Computed values

* SrLa5F17 (P1): r²SCAN field gradient Vzz (Sr) 7.55 ×10²¹ V/m², field gradient's asymmetry (Sr) 0.26, quadrupole coupling size (Sr) 55.6 MHz, highest NQR line (Sr) 9.22 MHz
* Mn2CrAs3 (P2/m, monoclinic): r²SCAN nearest neighbours (Cr–As) 2.57 Å, nearest neighbours (Mn–As) 2.58 Å
* PdMgF4 (Cmmm, orthorhombic): r²SCAN electrons per atom (filled shells, Pd 4d) 8.3, band centre from the valence band top (filled shells, Pd 4d) -1.58 eV, electrons per atom (filled shells, F 2p) 5.7, band centre from the valence band top (filled shells, F 2p) -3.86 eV
* Ga6Co4La (P-6m2, hexagonal): r²SCAN resistivity times mean free path along worst axis 29.9 ×10⁻¹⁶ Ω m²